a-SiO₂ with a low mass density, reaction Si-O + H2 → Si-H + H-O of one molecule with one Si-O bond, attack on the Si of an SiO4 unit at one 1.63 Å bond chosen for a low saddle point, leaving O shared by 2 Si with a bridging angle of 125° / r2SCAN+rVV10 (remark: barely checked against measurements; the glass is a bond-switching model; probably about 0.2 eV too low, to judge by coupled cluster on molecules) / transition state energy E_TS (referenced to the free gas and pristine glass) 1.99 eV / activation barrier ΔE‡ referenced to the molecule's most stable precursor state at the bond 2.08 eV